compound; system; method; remark; relaxed nearest-neighbor H–O distance for the added H [Å]; relaxed nearest-neighbor H–Hf distance for the added H [Å]
shorted metal-ferroelectric-metal structure of Pca2_1 Hf0.5Zr0.5O2(001) with W(110) as top and bottom electrodes; 8 cation planes thick, ordered alloy, bcc W strained to fit the film, abrupt single-domain model, polarization counted from cubic fluorite, polarized from bottom to top, with one added H atom between cation planes 4 and 5 from the bottom, one per 79 Å², neutral cell; r²SCAN+rVV10; not checked against measurements; 0.97; 2.41